Calculated properties

With GGA-PBEsol, we obtain for orthorhombic Hf3BN2 in #71 (-2.25% equibiaxial strain in (001), other strain components zero) (remark: without LO-TO splitting) a highest Γ-point phonon frequency of 712 cm^-1.

With GGA-PBEsol, we obtain for tetragonal BeCd3S4 in #121 (remark: without LO-TO splitting) a highest Γ-point phonon frequency of 505 cm^-1.